Within r2SCAN, Hg substituting for Cd in stannite copper cadmium germanium selenide (space group I-42m) (1 out of 5) is found to have a substitutional energy of 0.95 eV.
Within HSE06, Cd substituting for Mn in MnBiO4 (space group Cmmm) (1 in 4) (remark: doubtful: it includes the strain energy of another functional's geometry) is found to have a substitutional energy of 2.61 eV.
Within r²SCAN+rVV10, Pb substituting for Tl (6-fold site) in Cs2Tl3Br5 (space group C2/m) (1 out of 9) is found to have a substitutional energy of 1.39 eV.
Within r2SCAN, F substituting for O (next to 2 Y) in barium yttrium oxide (space group Cmcm) (1 out of 16) is found to have a substitutional energy of 0.27 eV.
Within HSE06+D3(BJ), Sb substituting for Te in HfSTe (space group P-3m1) (1 out of 8) (remark: doubtful) is found to have a substitutional energy of 1.53 eV.
Sn substituting for Zn in Sc2ZnAl3 (space group P63/mmc) (1 out of 6) was studied in MACE-MPA-0 (machine-learned potential), where its substitutional energy equals 0.45 eV.
Within PET-OMat-S (machine-learned potential), Mn substituting for Pd (site 2 of 2) in Ni3Ti-type TiPd3 (1 out of 36) is found to have a substitutional energy of 0.83 eV.
Within PBEsol, As substituting for Ge (site 5 of 6) in Ge6C (space group C2/m) (1 out of 24) is found to have a substitutional energy of 0.20 eV.
Within rVV10, Ge substituting for Se (site 1 of 2) in 4H(b)-tantalum diselenide (1 out of 24) is found to have a substitutional energy of 1.90 eV.
Within LDA, Au substituting for Cu (site 2 of 2) in MgCu2Zn10 (space group P-1) (1 out of 4) (remark: doubtful: it includes the strain energy of another functional's geometry) is found to have a substitutional energy of 0.05 eV.
Within r²SCAN+D4, I substituting for S (site 1 of 3) in ordered GaTe0.25S0.75 (space group Cm) (1 out of 12) is found to have a substitutional energy of 2.10 eV.
Within LDA, Ni substituting for Co in YbCo2 (space group Fd-3m) (1 in 16) (remark: doubtful: it includes the strain energy of another functional's geometry) is found to have a substitutional energy of -0.46 eV.